Computed values

Calculations on MoCrO6 (P21/m, no. 11) (-0.75% equibiaxial strain in (001)) with AM05 yield a harmonic average of the effective mass of holes over crystal directions of 1.834 mₑ.
With GGA-PBEsol, we obtain for rhombohedral perovskite LAO ((11-20) biaxial strain, ε_∥ = +3%, ε_⊥ = 0) a harmonic average of the effective mass of holes over crystal directions of 1.381 mₑ, a strain-induced change in total energy of 25.63 meV per atom and an average in-plane stress (tensile positive) of 12.33 GPa.
Calculations on Ti3SnSe8 (P-4, no. 81) with GGA-PBEsol yield a harmonic average of the effective mass of holes over crystal directions of 1.232 mₑ.
Calculations on ordered Mg0.5Zn0.5Si0.5Ge0.5O3 (R3, no. 146) (uniaxial strain ε = +1% along [0001]) with GGA-PBE (remark: doubtful) yield a harmonic average of the effective mass of holes over crystal directions of 2.946 mₑ.
Calculations on AlB7N8 (Cm, no. 8) (at 1 gigapascals) with vdW-DF-C09 (remark: doubtful) yield a harmonic average of the effective mass of holes over crystal directions of 1.069 mₑ.
With DFT-LDA, we obtain for molybdenum(VI) oxide (MoO3) (Pna21, no. 33) (applied [001]–[010] shear of +2.25%) (remark: doubtful) a harmonic average of the effective mass of holes over crystal directions of 3.374 mₑ.
Calculations on In3P2Sb (Imm2, no. 44) with r²SCAN yield a harmonic average of the effective mass of holes over crystal directions of 0.081 mₑ.
Calculations on ordered Sr0.5Ca0.5Zr0.5Ti0.5O3 (P-42c, no. 112) (uniaxial strain ε = -1% along [001]) with DFT-LDA yield a harmonic average of the effective mass of holes over crystal directions of 1.155 mₑ, a strain-induced change in total energy of 1.369 meV per atom and a σ_uniaxial (tensile > 0) of -3.511 GPa.